Simulation summary

Crystal & Symmetry & System & Method & Remark & Bi 4f core-level binding energy shift relative to substitutional Bi on the Si site in charge state +1 [eV] \\
\hline
diamond cubic Si & Fd-3m & Bi on Si's site next to Zn on Si's site, charge -1, atom: Bi with 3 Si at 2.62 Å and 1 Zn at 2.65 Å, part of the defect & HSE06 ΔSCF on r2SCAN geometries & such values missed their lab check, which had only other elements; one k-point can split like atoms by about 0.3 eV; the frozen core may make Bi's shifts too large & -1.09 \\